sphalerite-type cadmium(II) telluride, +3% shear, axes [001] and [110] / MS-B86bl / strain energy per atom: 2.006 meV/atom / shear stress component: 0.601 GPa